Computed values

crystal, space group, case, theory, remark, result
tetragonal MgZrNi2, P4/mmm, "P4/mmm ordered phase, 67% dissimilar pairs", PBEsol, -, volume 14.8 Å³ per atom
orthorhombic LaCoSi2, Cmcm, -, r2SCAN, -, energy of formation -0.70 eV per atom
orthorhombic MgSc3O, Cmmm, -, MACE-MPA-0 (machine-learned potential), without LO-TO splitting, top optical phonon 362 cm⁻¹
orthorhombic HfZrNi2Au, Cmmm, +2% biaxial strain parallel to (001), PBEsol, doubtful, density of states within about 0.2 eV of the Fermi level 0.592 states/eV per atom